[r2SCAN+rVV10] antipolar orthorhombic (Pbca) HfO2 with Sc on 6.25% of the cation sites and compensating vacancies on 1.56% of the O sites, clamped to the polar phase's (111) plane at 0% biaxial strain, in its own lowest orientation, one quasi-random Hf30Sc2O63 cell: effective coordination number of Sc = 6.3, mean bond length of Sc = 2.142 Å, effective coordination number of Hf = 6.8, mean bond length of Hf = 2.133 Å, effective coordination number of O = 3.5, mean bond length of O = 2.132 Å
[r2SCAN+rVV10] antipolar orthorhombic (Pbca) Hf0.5Zr0.5O2 with Sc on 12.5% of the cation sites and compensating vacancies on 3.12% of the O sites, clamped to the polar phase's (111) plane at +2% biaxial strain, in its own lowest orientation, one quasi-random Hf14Zr14Sc4O62 cell: effective coordination number of Sc = 6.2, mean bond length of Sc = 2.146 Å, effective coordination number of Hf = 6.6, mean bond length of Hf = 2.135 Å, effective coordination number of Zr = 6.5, mean bond length of Zr = 2.152 Å
[r2SCAN+rVV10] antipolar orthorhombic (Pbca) Hf0.5Zr0.5O2 with Sc on 12.5% of the cation sites and Mo on 6.25% of the cation sites, stress-free, one quasi-random Hf13Zr13Sc4Mo2O64 cell: effective coordination number of Sc = 6.7, mean bond length of Sc = 2.161 Å, effective coordination number of Hf = 6.8, mean bond length of Hf = 2.131 Å, effective coordination number of Zr = 6.7, mean bond length of Zr = 2.140 Å